Compound, System, Functional, Remark, "E_TS − E_IS, with the reactants adsorbed separately as the initial state [eV]"
the reaction C2H2* + O* → CHC* + OH* on Rh(100), -, RPBE//rev-vdW-DF2, -, 1.29
reaction Ir(EtCp)(chd)* + O* → Ir(EtCp)* + cyclo[CH(O)CHCH2CH2CHCH]* on Ir(111) precovered with 7.4 O per nm², "1.61 nm² cell, chd: 1,3-cyclohexadiene", r2SCAN+rVV10//rev-vdW-DF2, "the same calculation in rev-vdW-DF2 missed its lab check on clean surfaces' barriers; includes a transfer of charge that depends on the cell, and is probably overstated; an adsorbed state may be short-lived; DFT didn't follow the whole path", 1.24